DFT results

transition-state theory with Eckart tunneling on PW6B95-D3(BJ)//ωB97X-D3(BJ) gives the gas-phase silylation Ti(N(CH3)2)3Cp + SiH4 → Ti(N(CH3)2)2(SiH3)Cp + HN(CH3)2 (remark: not checked against measurements) a log10 of the high-pressure-limit rate constant (cm³ molecule⁻¹ s⁻¹) at 100 °C of -30.2, a log10 of the high-pressure-limit rate constant (cm³ molecule⁻¹ s⁻¹) at 200 °C of -26.7, a log10 of the high-pressure-limit rate constant (cm³ molecule⁻¹ s⁻¹) at 300 °C of -24.4 and a log10 of the high-pressure-limit rate constant (cm³ molecule⁻¹ s⁻¹) at 400 °C of -22.7.
transition-state theory with Eckart tunneling on CCSD(T)//ωB97X-D3(BJ) gives SnCl4 + CH3OH → Sn(CH3O)Cl3 + HCl (gas-phase protonolysis) (remark: the same calculation in ωB97M-V missed its lab check on rates; its basis overbinds saddles with such heavy atoms, so the barrier is probably too low) a log10 of the high-pressure-limit rate constant (cm³ molecule⁻¹ s⁻¹) at 100 °C of -20.5, a log10 of the high-pressure-limit rate constant (cm³ molecule⁻¹ s⁻¹) at 200 °C of -19.0, a log10 of the high-pressure-limit rate constant (cm³ molecule⁻¹ s⁻¹) at 300 °C of -18.1 and a log10 of the high-pressure-limit rate constant (cm³ molecule⁻¹ s⁻¹) at 400 °C of -17.4.
transition-state theory with Eckart tunneling on ωB97M-V//ωB97X-D3(BJ) predicts that the gas-phase reaction CoCp(CO) + Si(OH)(CH3)(OSiH3)2 → CoH(OSi(CH3)(OSiH3)2)Cp(CO) (second reactant: a molecular model of a silanol beside a methyl; surface modeled: a low-k organosilicate) (remark: not checked against measurements; needs a change of spin, so may be far slower) has a log10 of the high-pressure-limit rate constant (cm³ molecule⁻¹ s⁻¹) for the singlet pathway at 100 °C of -29.3, a log10 of the high-pressure-limit rate constant (cm³ molecule⁻¹ s⁻¹) for the singlet pathway at 200 °C of -26.9, a log10 of the high-pressure-limit rate constant (cm³ molecule⁻¹ s⁻¹) for the singlet pathway at 300 °C of -25.4 and a log10 of the high-pressure-limit rate constant (cm³ molecule⁻¹ s⁻¹) for the singlet pathway at 400 °C of -24.2.
transition-state theory with Eckart tunneling on r2SCAN-D4//ωB97X-D3(BJ) gives the exchange reaction NbF5(g) + Al(CH3)3(g) → Nb(CH3)F4(g) + Al(CH3)2F(g) (remark: not checked against measurements; in ωB97M-V at 300 °C it's limited by collisions, so only an upper bound; overstated, as the saddle lies below the reactants) a log10 of the high-pressure-limit rate constant (cm³ molecule⁻¹ s⁻¹) at 100 °C of -9.5, a log10 of the high-pressure-limit rate constant (cm³ molecule⁻¹ s⁻¹) at 200 °C of -9.5, a log10 of the high-pressure-limit rate constant (cm³ molecule⁻¹ s⁻¹) at 300 °C of -9.5 and a log10 of the high-pressure-limit rate constant (cm³ molecule⁻¹ s⁻¹) at 400 °C of -9.6.
transition-state theory with Eckart tunneling on ωB97M-V//ωB97X-D3(BJ) gives the gas-phase abstraction RhCl3 + CH3 → RhCl2 + CH3Cl (remark: not checked against measurements; in ωB97M-V at 300 °C it's limited by collisions, so only an upper bound; a ground state's spin is unsure; needs a change of spin, so may be far slower; overstated, as the saddle lies below the reactants) a log10 k∞ (cm³ molec⁻¹ s⁻¹, doublet PES, T = 100 °C) of -9.2, a log10 k∞ (cm³ molec⁻¹ s⁻¹, doublet PES, T = 200 °C) of -9.2, a log10 k∞ (cm³ molec⁻¹ s⁻¹, doublet PES, T = 300 °C) of -9.1 and a log10 k∞ (cm³ molec⁻¹ s⁻¹, doublet PES, T = 400 °C) of -9.1.
transition-state theory with Eckart tunneling on PBE0-D3(BJ)//ωB97X-D3(BJ) gives the homogeneous gas reaction SiH2I2 + SiCl2 → SiH2ISiCl2I (bond insertion) (remark: the same calculation in ωB97M-V missed its lab check on rates; may be far slower at low pressure) a log10 of the high-pressure-limit rate constant (cm³ molecule⁻¹ s⁻¹) at 100 °C of -16.4, a log10 of the high-pressure-limit rate constant (cm³ molecule⁻¹ s⁻¹) at 200 °C of -16.1, a log10 of the high-pressure-limit rate constant (cm³ molecule⁻¹ s⁻¹) at 300 °C of -15.9 and a log10 of the high-pressure-limit rate constant (cm³ molecule⁻¹ s⁻¹) at 400 °C of -15.8.
transition-state theory with Eckart tunneling on ωB97M-V//ωB97X-D3(BJ) gives the gas-phase reaction SiCl3(CH2CH2CH3) + Si(OH)(OSiH3)3 → SiCl2(OH)(CH2CH2CH3) + SiCl(OSiH3)3 (second reactant: a molecular model of a lone silanol; surface modeled: silica) (remark: not checked against measurements; part of the path wasn't followed, so the barrier may be higher; a lower saddle may exist) a log10 of the high-pressure-limit rate constant (cm³ molecule⁻¹ s⁻¹) at 100 °C of -29.1, a log10 of the high-pressure-limit rate constant (cm³ molecule⁻¹ s⁻¹) at 200 °C of -26.8, a log10 of the high-pressure-limit rate constant (cm³ molecule⁻¹ s⁻¹) at 300 °C of -25.2 and a log10 of the high-pressure-limit rate constant (cm³ molecule⁻¹ s⁻¹) at 400 °C of -24.0.
transition-state theory with Eckart tunneling on PW6B95-D3(BJ)//ωB97X-D3(BJ) gives the gas-phase ligand exchange Ir(MeCp)(chd) + Al(CH3)3 → Ir(CH3)(chd) + Al(MeCp)(CH3)2 (chd: 1,3-cyclohexadiene) (remark: not checked against measurements; in ωB97M-V at 300 °C it's limited by the products' separation, so only an upper bound) a log10 of the high-pressure-limit rate constant (cm³ molecule⁻¹ s⁻¹) at 100 °C of -32.5, a log10 of the high-pressure-limit rate constant (cm³ molecule⁻¹ s⁻¹) at 200 °C of -27.4, a log10 of the high-pressure-limit rate constant (cm³ molecule⁻¹ s⁻¹) at 300 °C of -24.1 and a log10 of the high-pressure-limit rate constant (cm³ molecule⁻¹ s⁻¹) at 400 °C of -22.2.
transition-state theory with Eckart tunneling on r2SCAN-D4//ωB97X-D3(BJ) predicts that the bimolecular gas-phase addition step SiH4 + VOCl3 → VH(SiH3O)Cl3 (remark: not checked against measurements; may be far slower at low pressure) has a log10 of the high-pressure-limit rate constant (cm³ molecule⁻¹ s⁻¹) at 100 °C of -27.5, a log10 of the high-pressure-limit rate constant (cm³ molecule⁻¹ s⁻¹) at 200 °C of -24.5, a log10 of the high-pressure-limit rate constant (cm³ molecule⁻¹ s⁻¹) at 300 °C of -22.5 and a log10 of the high-pressure-limit rate constant (cm³ molecule⁻¹ s⁻¹) at 400 °C of -21.0.
transition-state theory with Eckart tunneling on PBE0-D3(BJ)//ωB97X-D3(BJ) gives the gas-phase abstraction ZnCl2 + H → ZnCl + HCl a log10 of the high-pressure-limit rate constant (cm³ molecule⁻¹ s⁻¹) at 100 °C of -12.3, a log10 of the high-pressure-limit rate constant (cm³ molecule⁻¹ s⁻¹) at 200 °C of -11.7, a log10 of the high-pressure-limit rate constant (cm³ molecule⁻¹ s⁻¹) at 300 °C of -11.3 and a log10 of the high-pressure-limit rate constant (cm³ molecule⁻¹ s⁻¹) at 400 °C of -11.0.
transition-state theory with Eckart tunneling on r2SCAN-D4//ωB97X-D3(BJ) gives the formation of SiHCl2 and CH3Cl from SiHCl3 and CH3 via gas-phase abstraction a log10 of the high-pressure-limit rate constant (cm³ molecule⁻¹ s⁻¹) at 100 °C of -29.0, a log10 of the high-pressure-limit rate constant (cm³ molecule⁻¹ s⁻¹) at 200 °C of -25.4, a log10 of the high-pressure-limit rate constant (cm³ molecule⁻¹ s⁻¹) at 300 °C of -23.1 and a log10 of the high-pressure-limit rate constant (cm³ molecule⁻¹ s⁻¹) at 400 °C of -21.5.
transition-state theory with Eckart tunneling on PBE0-D3(BJ)//ωB97X-D3(BJ) predicts that the gas-phase ligand exchange RhF6 + Al(CH3)3 → Rh(CH3)F5 + Al(CH3)2F (remark: not checked against measurements; in ωB97M-V at 300 °C it's limited by collisions, so only an upper bound; one step's saddle wasn't found in DFT; overstated, as the saddle lies below the reactants; the pair may be trapped as a complex) has a log10 of the high-pressure-limit rate constant (cm³ molecule⁻¹ s⁻¹) at 100 °C of -9.5, a log10 of the high-pressure-limit rate constant (cm³ molecule⁻¹ s⁻¹) at 200 °C of -9.5, a log10 of the high-pressure-limit rate constant (cm³ molecule⁻¹ s⁻¹) at 300 °C of -9.4 and a log10 of the high-pressure-limit rate constant (cm³ molecule⁻¹ s⁻¹) at 400 °C of -9.4.
transition-state theory with Eckart tunneling on ωB97M-V//ωB97X-D3(BJ) predicts that the bimolecular gas-phase addition step HI + MoO2Cl2 → MoO(OH)Cl2I (remark: not checked against measurements; may be far slower at low pressure) has a log10 of the high-pressure-limit rate constant (cm³ molecule⁻¹ s⁻¹) at 100 °C of -23.3, a log10 of the high-pressure-limit rate constant (cm³ molecule⁻¹ s⁻¹) at 200 °C of -21.3, a log10 of the high-pressure-limit rate constant (cm³ molecule⁻¹ s⁻¹) at 300 °C of -19.9 and a log10 of the high-pressure-limit rate constant (cm³ molecule⁻¹ s⁻¹) at 400 °C of -19.0.
transition-state theory with Eckart tunneling on PBE0-D3(BJ)//ωB97X-D3(BJ) gives the gas-phase reaction MoOF4 + B(OH)(OSiH3)2 → MoO(OB(OSiH3)2)F3 + HF (second reactant: a molecular model of boron's hydroxyl; surface modeled: silica) (remark: not checked against measurements) a log10 of the high-pressure-limit rate constant (cm³ molecule⁻¹ s⁻¹) at 100 °C of -18.8, a log10 of the high-pressure-limit rate constant (cm³ molecule⁻¹ s⁻¹) at 200 °C of -18.0, a log10 of the high-pressure-limit rate constant (cm³ molecule⁻¹ s⁻¹) at 300 °C of -17.5 and a log10 of the high-pressure-limit rate constant (cm³ molecule⁻¹ s⁻¹) at 400 °C of -17.1.
transition-state theory with Eckart tunneling on ωB97M-V//ωB97X-D3(BJ) gives the gas-phase oxidative addition Rh(acac) + H2 → RhH2(acac) (acac: acetylacetonate) (remark: this method missed its lab check on rates; in ωB97M-V at 300 °C it's limited by collisions, so only an upper bound; a ground state's spin is unsure; a lower saddle may exist; needs a change of spin, so may be far slower; overstated, as the saddle lies below the reactants; may be far slower at low pressure) a log10 of the high-pressure-limit rate constant (cm³ molecule⁻¹ s⁻¹) for the singlet pathway at 100 °C of -8.8, a log10 of the high-pressure-limit rate constant (cm³ molecule⁻¹ s⁻¹) for the singlet pathway at 200 °C of -8.8, a log10 of the high-pressure-limit rate constant (cm³ molecule⁻¹ s⁻¹) for the singlet pathway at 300 °C of -8.8 and a log10 of the high-pressure-limit rate constant (cm³ molecule⁻¹ s⁻¹) for the singlet pathway at 400 °C of -8.9.
transition-state theory with Eckart tunneling on r2SCAN-D4//ωB97X-D3(BJ) predicts that the gas-phase protolysis MoCl4 + HCOOH → Mo(HCOO)Cl3 + HCl (remark: the same calculation in ωB97M-V missed its lab check on rates) has a log10 of the high-pressure-limit rate constant (cm³ molecule⁻¹ s⁻¹) at 100 °C of -17.0, a log10 of the high-pressure-limit rate constant (cm³ molecule⁻¹ s⁻¹) at 200 °C of -16.2, a log10 of the high-pressure-limit rate constant (cm³ molecule⁻¹ s⁻¹) at 300 °C of -15.7 and a log10 of the high-pressure-limit rate constant (cm³ molecule⁻¹ s⁻¹) at 400 °C of -15.2.
transition-state theory with Eckart tunneling on r2SCAN-D4//ωB97X-D3(BJ) predicts that the gas-phase ligand exchange Cu(dmap)2 + Si2H6 → CuH(dmap) + CH3N(CH3)CH2CH(CH3)OSiH2SiH3 (dmap: 1-dimethylamino-2-propoxide) (remark: not checked against measurements) has a log10 of the high-pressure-limit rate constant (cm³ molecule⁻¹ s⁻¹) at 100 °C of -17.5, a log10 of the high-pressure-limit rate constant (cm³ molecule⁻¹ s⁻¹) at 200 °C of -17.0, a log10 of the high-pressure-limit rate constant (cm³ molecule⁻¹ s⁻¹) at 300 °C of -16.6 and a log10 of the high-pressure-limit rate constant (cm³ molecule⁻¹ s⁻¹) at 400 °C of -16.4.
transition-state theory with Eckart tunneling on r2SCAN-D4//ωB97X-D3(BJ) gives the gas-phase protolysis Ru(C2H5)Cp(CO)2 + HCl → RuCpCl(CO)2 + C2H6 (remark: the same calculation in ωB97M-V missed its lab check on rates; one step's saddle wasn't found in DFT) a log10 of the high-pressure-limit rate constant (cm³ molecule⁻¹ s⁻¹) at 100 °C of -23.8, a log10 of the high-pressure-limit rate constant (cm³ molecule⁻¹ s⁻¹) at 200 °C of -21.7, a log10 of the high-pressure-limit rate constant (cm³ molecule⁻¹ s⁻¹) at 300 °C of -20.2 and a log10 of the high-pressure-limit rate constant (cm³ molecule⁻¹ s⁻¹) at 400 °C of -19.2.
transition-state theory with Eckart tunneling on r2SCAN-D4//ωB97X-D3(BJ) gives the exchange reaction MoF6(g) + BCl3(g) → MoClF5(g) + BCl2F(g) (remark: not checked against measurements) a log10 of the high-pressure-limit rate constant (cm³ molecule⁻¹ s⁻¹) at 100 °C of -23.3, a log10 of the high-pressure-limit rate constant (cm³ molecule⁻¹ s⁻¹) at 200 °C of -21.4, a log10 of the high-pressure-limit rate constant (cm³ molecule⁻¹ s⁻¹) at 300 °C of -20.1 and a log10 of the high-pressure-limit rate constant (cm³ molecule⁻¹ s⁻¹) at 400 °C of -19.2.
transition-state theory with Eckart tunneling on r2SCAN-D4//ωB97X-D3(BJ) predicts that the gas-phase reaction HfCpCl3 + Si(OCH3)(OSiH3)3 → Hf(CH3O)Cl3 + Si(OSiH3)3(cyclo[CHCHCHCHCH]) (second reactant: a molecular model of a methoxy group; surface modeled: silica) (remark: not checked against measurements; another of the model's groups binds in the highest saddle, which may lie too low) has a log10 of the high-pressure-limit rate constant (cm³ molecule⁻¹ s⁻¹) at 100 °C of -41.0, a log10 of the high-pressure-limit rate constant (cm³ molecule⁻¹ s⁻¹) at 200 °C of -36.2, a log10 of the high-pressure-limit rate constant (cm³ molecule⁻¹ s⁻¹) at 300 °C of -33.1 and a log10 of the high-pressure-limit rate constant (cm³ molecule⁻¹ s⁻¹) at 400 °C of -30.8.
transition-state theory with Eckart tunneling on r2SCAN-D4//ωB97X-D3(BJ) gives the silyl-transfer reaction Co(CH2CHCH2)(CO)3 + Si2H6 → Co(SiH3)(CO)3 + SiH3CH2CHCH2 in the gas phase (remark: not checked against measurements; part of the path wasn't followed, so the barrier may be higher) a log10 of the high-pressure-limit rate constant (cm³ molecule⁻¹ s⁻¹) at 100 °C of -27.5, a log10 of the high-pressure-limit rate constant (cm³ molecule⁻¹ s⁻¹) at 200 °C of -24.8, a log10 of the high-pressure-limit rate constant (cm³ molecule⁻¹ s⁻¹) at 300 °C of -23.0 and a log10 of the high-pressure-limit rate constant (cm³ molecule⁻¹ s⁻¹) at 400 °C of -21.8.
transition-state theory with Eckart tunneling on ωB97M-V//ωB97X-D3(BJ) gives the exchange reaction BCl3(g) + SiH4(g) → BHCl2(g) + SiH3Cl(g) (remark: not checked against measurements) a log10 of the high-pressure-limit rate constant (cm³ molecule⁻¹ s⁻¹) at 100 °C of -27.0, a log10 of the high-pressure-limit rate constant (cm³ molecule⁻¹ s⁻¹) at 200 °C of -24.0, a log10 of the high-pressure-limit rate constant (cm³ molecule⁻¹ s⁻¹) at 300 °C of -22.0 and a log10 of the high-pressure-limit rate constant (cm³ molecule⁻¹ s⁻¹) at 400 °C of -20.6.
transition-state theory with Eckart tunneling on PBE0-D3(BJ)//ωB97X-D3(BJ) predicts that the gas-phase silylation Ru(Me-amd)2(CO)2 + SiH4 → Ru(Me-amd)(SiH3)(CO)2 + HMe-amd (HMe-amd: N,N'-dimethylacetamidine, Me-amd: N,N'-dimethylacetamidinate) (remark: not checked against measurements) has a log10 of the high-pressure-limit rate constant (cm³ molecule⁻¹ s⁻¹) at 100 °C of -21.9, a log10 of the high-pressure-limit rate constant (cm³ molecule⁻¹ s⁻¹) at 200 °C of -20.3, a log10 of the high-pressure-limit rate constant (cm³ molecule⁻¹ s⁻¹) at 300 °C of -19.2 and a log10 of the high-pressure-limit rate constant (cm³ molecule⁻¹ s⁻¹) at 400 °C of -18.4.
transition-state theory with Eckart tunneling on ωB97M-V//ωB97X-D3(BJ) gives the exchange reaction MoOF4(g) + SiH(CH3)3(g) → MoH(O)F3(g) + SiF(CH3)3(g) (remark: not checked against measurements; part of the path wasn't followed, so the barrier may be higher) a log10 of the high-pressure-limit rate constant (cm³ molecule⁻¹ s⁻¹) at 100 °C of -23.1, a log10 of the high-pressure-limit rate constant (cm³ molecule⁻¹ s⁻¹) at 200 °C of -21.4, a log10 of the high-pressure-limit rate constant (cm³ molecule⁻¹ s⁻¹) at 300 °C of -20.2 and a log10 of the high-pressure-limit rate constant (cm³ molecule⁻¹ s⁻¹) at 400 °C of -19.4.